Simulation summary

Calculations on InGa2N3 in No. 119 (under +2% of biaxial strain in the (001) plane (on the ordered crystal's own axes)) with DFT (r2SCAN) yield a calculated largest energy gap near the Fermi level of 1.028 eV and a calculated HOMO-LUMO gap of 1.028 eV.

Calculations on the hcp yttrium(11-20) surface in No. 194 (5.4 Å film) with DFT (PBEsol) yield a surface energy σ of 1.12 J m-2.

With SevenNet-0+D3(BJ) (machine-learned potential), we obtain for the Mg2OsH6(1 1 1) surface in No. 225 (3.8 Å film) a surface energy σ of 0.69 J m-2.

Calculations on the (001) surface of HfZrO4 in P21/m (21.4 Å film) with RPBE (remark: doubtful: the cells may differ in a second way, such as a distortion that only some of them made, so their differences needn't come from the stated change) yield a CBM depth below vacuum of 1.74 eV.